hexagonal La$_2$O$_2$S, sheared by +6.75% between the [11-20] and [1-100] axes
functional: DFT-PBE
avg. NN distance r$_{NN}$: 2.518 angstrom
distance from sulfur to the closest atom in its first coordination shell: 2.999 angstrom
longest S–neighbour distance in the first coordination sphere: 3.107 angstrom

cubic LaAlO$_3$ (Pm-3m), using the YAlO$_3$ cell parameters
functional: DFT-PBE
avg. NN distance r$_{NN}$: 2.010 angstrom
La-site bond length averaged over the 12 nearest neighbours: 2.625 angstrom